crystal & case & theory & remark & result \\
\hline
amorphous In-Zn oxide (In:Zn = 1:2) & O atom (bonded to 2 In and 2 Zn; 2.74 Å from the defect) at an O vacancy holding two H (charge 0; as two H on metals; the missing O was bonded to 2 In and 1 Zn; nearest metals Zn at 1.8 Å, In at 1.9 Å, In at 2.4 Å, In at 3.1 Å and Zn at 3.6 Å) & LAK on r²SCAN geometries & such values missed their lab check; a learned potential made the glass & quadrupole coupling C_Q of ¹⁷O -2.76 MHz \\
amorphous phase of In-Ga-Zn-O with 3:1:1 cation stoichiometry & O atom (bonded to 2 In and 1 Ga; 2.41 Å from the defect) at an O vacancy holding one H (charge +1; as H on metal; the missing O was bonded to 3 In and 1 Zn; nearest metals In at 2.1 Å, In at 2.2 Å, Zn at 2.2 Å, In at 2.4 Å and Ga at 2.9 Å) & r2SCAN & such values missed their lab check; a learned potential made the glass & quadrupole coupling C_Q of ¹⁷O 6.30 MHz; field-gradient asymmetry η 0.11 \\
amorphous InGaO_x (In/Ga = 2/1) & O atom (bonded to 2 In and 1 Ga; 3.06 Å from the defect) at an O vacancy holding one H (charge -1; as H on metal; the missing O was bonded to 2 In and 1 Ga; nearest metals Ga at 1.9 Å, In at 2.1 Å, In at 2.3 Å, In at 3.2 Å and Ga at 3.3 Å) & LAK on r²SCAN geometries & such values missed their lab check; a learned potential made the glass; metals trap two of the electrons, and in HSE06 such forms are almost never as stable as charge +1 & quadrupole coupling C_Q of ¹⁷O 3.65 MHz \\
amorphous In-Ga-Zn oxide (In:Ga:Zn = 1:4:1) & O atom (bonded to 3 Ga; 3.95 Å from the defect) at an O vacancy (charge +2; the missing O was bonded to 2 Ga and 1 Zn; nearest metals Ga at 1.6 Å, Ga at 2.4 Å, Zn at 2.7 Å, Ga at 3.0 Å and Ga at 3.5 Å) & r2SCAN & such values missed their lab check; a learned potential made the glass; includes a lasting rearrangement of the glass & quadrupole coupling C_Q of ¹⁷O 5.87 MHz; field-gradient asymmetry η 0.20 \\
amorphous InGaO_x (In/Ga = 1/2) & O atom (bonded to 1 In and 2 Ga; 2.83 Å from the defect) at an O vacancy holding one H (charge -1; as H on metal; the missing O was bonded to 2 In and 2 Ga; nearest metals In at 1.8 Å, Ga at 2.0 Å, In at 2.1 Å, Ga at 2.5 Å and Ga at 3.7 Å) & LAK on r²SCAN geometries & such values missed their lab check; a learned potential made the glass; metals trap two of the electrons, and in HSE06 such forms are almost never as stable as charge +1 & quadrupole coupling C_Q of ¹⁷O 4.53 MHz \\
amorphous InGaO_x (In/Ga = 1/5) & O atom (bonded to 3 Ga; 2.98 Å from the defect) at an O vacancy holding one H (charge +1; as H on metal; the missing O was bonded to 3 Ga; nearest metals Ga at 2.0 Å, Ga at 2.1 Å, Ga at 2.2 Å, In at 3.5 Å and In at 3.7 Å) & r2SCAN & such values missed their lab check; a learned potential made the glass & quadrupole coupling C_Q of ¹⁷O 6.38 MHz; field-gradient asymmetry η 0.60 \\
amorphous GaZnO_x (Ga/Zn = 1/2) & O atom (bonded to 2 Ga and 2 Zn; 3.76 Å from the defect) at interstitial H (charge +1; as a hydroxyl; nearest metals Ga at 2.4 Å, Zn at 2.5 Å, Zn at 2.6 Å, Zn at 2.8 Å and Ga at 2.9 Å) & LAK on r²SCAN geometries & such values missed their lab check; a learned potential made the glass; includes a lasting rearrangement of the glass & quadrupole coupling C_Q of ¹⁷O -3.33 MHz \\
amorphous InGaO_x (In/Ga = 1/1) & O atom (bonded to 2 In and 2 Ga at 1.88 to 2.43 Å), quenched structure 6, no defects & r2SCAN & such values missed their lab check; a learned potential made the glass & quadrupole coupling C_Q of ¹⁷O -3.86 MHz; field-gradient asymmetry η 0.87 \\
amorphous GaZnO_x (Ga/Zn = 1/1) & O atom (bonded to 3 Ga at 1.85 to 2.04 Å), quenched structure 7, no defects & HSE06 on r²SCAN geometries & such values missed their lab check; a learned potential made the glass & quadrupole coupling C_Q of ¹⁷O 3.55 MHz \\
amorphous phase of In-Ga-Zn-O with 2:1:3 cation stoichiometry & O atom (bonded to 4 Zn; 3.47 Å from the defect) at an O vacancy (charge +2; the missing O was bonded to 2 In and 1 Zn; nearest metals Zn at 2.3 Å, In at 2.3 Å, In at 2.8 Å, In at 3.1 Å and In at 3.2 Å) & LAK on r²SCAN geometries & such values missed their lab check; a learned potential made the glass & quadrupole coupling C_Q of ¹⁷O -2.11 MHz \\
amorphous phase of In-Ga-Zn-O with 2:3:1 cation stoichiometry & O atom (bonded to 2 In and 1 Ga; 3.32 Å from the defect) at an O vacancy holding two H (charge +2; as one H on metal and a hydroxyl; the missing O was bonded to 1 In and 2 Ga; nearest metals Ga at 1.9 Å, In at 2.1 Å, Ga at 2.5 Å, In at 3.1 Å and Ga at 3.5 Å) & LAK on r²SCAN geometries & such values missed their lab check; a learned potential made the glass & quadrupole coupling C_Q of ¹⁷O 5.07 MHz \\
amorphous In-Zn oxide (In:Zn = 1:1) & O atom (bonded to 2 In and 1 Zn at 1.92 to 2.13 Å), defect-free, quenched sample 7 & r2SCAN & such values missed their lab check; a learned potential made the glass & quadrupole coupling C_Q of ¹⁷O 5.26 MHz; field-gradient asymmetry η 0.16 \\
amorphous phase of In-Ga-Zn-O with 3:2:1 cation stoichiometry & O atom (bonded to 3 In and 1 Ga; 2.55 Å from the defect) at interstitial H (charge +1; as a hydroxyl; nearest metals Ga at 2.4 Å, Zn at 2.4 Å, Zn at 2.6 Å, In at 2.6 Å and In at 2.7 Å) & r2SCAN & such values missed their lab check; a learned potential made the glass; the sign means little, as η is near 1 & quadrupole coupling C_Q of ¹⁷O 3.46 MHz; field-gradient asymmetry η 0.93 \\
amorphous InZnO_x (In/Zn = 1/5) & O atom (bonded to 4 Zn; 3.54 Å from the defect) (the lower in coupling of 2 such) at interstitial H (charge +1; as a hydroxyl; nearest metals Zn at 2.3 Å, Zn at 2.3 Å, Zn at 2.6 Å, Zn at 2.6 Å and Zn at 2.7 Å) & HSE06 on r²SCAN geometries & such values missed their lab check; a learned potential made the glass & quadrupole coupling C_Q of ¹⁷O 1.49 MHz \\
amorphous phase of In-Ga-Zn-O with 5:1:6 cation stoichiometry & O atom (bonded to 1 In and 3 Zn at 1.95 to 2.35 Å), quenched structure 7, no defects & r2SCAN & such values missed their lab check; a learned potential made the glass & quadrupole coupling C_Q of ¹⁷O 3.77 MHz; field-gradient asymmetry η 0.70 \\
amorphous In-Ga-Zn oxide (In:Ga:Zn = 4:1:1) & O atom (bonded to 3 In and 1 Ga at 1.87 to 2.54 Å), defect-free, quenched sample 7 & r2SCAN & such values missed their lab check; a learned potential made the glass & quadrupole coupling C_Q of ¹⁷O -2.70 MHz; field-gradient asymmetry η 0.70 \\